First-principles data

Q: What does r²SCAN give for Mg2YAg (F-43m)?
A: The density of states within about 0.4 eV of the Fermi level is 0.547 states/eV per atom.